Calculated properties

Calculations on MgZrPt2Bi2 (I-42d) with r2SCAN yield a mean vibrational frequency of 131 cm^-1, a T$_D$ derived from the average phonon frequency of 251 K, a max. phononic bandgap width of 32 cm^-1, a zero-point energy of 24.4 meV/atom and a specific isochoric heat capacity c$_v$ at T = 298 K of 0.156 J/g·K.